{"formula": "skutterudite iridium triphosphide", "case": "(310) slab, top layer half a plane of Ir, then P", "xc": "r2SCAN", "tensile surface stress τ averaged over in-plane directions [N/m]": -0.3}